* AbbA BccB → AbbA CaaC sliding transition in GaSe-type Ga2SSe bilayers with Se faces at the interface (S-Ga-Ga-Se below, Se-Ga-Ga-S above), sites lettered from the bottom, anions in capitals: DFT-LDA (remark: the same calculation in r2SCAN+rVV10 missed its lab check) width of a shear stacking boundary according to the Frenkel-Kontorova model 4.50 nm
* clean Cu(100), band of the symmetric Si-C stretch of CH3 bonded to Si (one mode per cell) at the reacting site after the step SiMe3(NMe2) → SiMe3* + NMe2*, 1.0 nm² cell: r2SCAN+rVV10 (remark: such values missed their lab check in r2SCAN+rVV10; the product may have lower forms) harm. freq. 603 cm⁻¹, harmonic wavenumber after deuteration (H → D) 550 cm⁻¹
* diffusion of the pair of substitutional Ta and a vacancy on Ti sites along the (011) twin boundary in C54 TiSi2, with a the shortest axis and c the longest: RPBE (remark: not checked against measurements) energy change on moving the defect from bulk TiSi2 to the boundary (negative if energetically favourable) -0.31 eV
* 2H-MoSe2 [P63/mmc], interstitial Ti: HSE06 hybrid DFT (remark: this charge state isn't settled) nearest-neighbour distance dNN of Ti (neighbour: Se), charge +2 2.59 angstrom, nearest-neighbour distance dNN of Ti (neighbour: Se), charge 0 2.58 angstrom, nearest-neighbour distance dNN of Ti (neighbour: Se), charge -1 2.58 angstrom